r²SCAN run on SrPdAuAsSb (P4/nmm) finished: atomic volume = 22.9 Å^3/atom
SevenNet-l3i5 (machine-learned potential) run on BaSrPt2O6 (P3m1) finished: atomic volume = 15.8 Å^3/atom